{"formula": "Al1 In2 N1 P2", "sg": "Imm2", "xc": "hybrid DFT (HSE06)", "theoretical smallest direct gap [eV]": 0.710}
{"formula": "Ga5 Zn3", "sg": "R3̄m", "case": "Ag_{Zn}, 1/12 substitution", "xc": "DFT (LDA)", "remark": "doubtful: it includes the strain energy of another functional's geometry", "substitution energy [eV]": -0.19}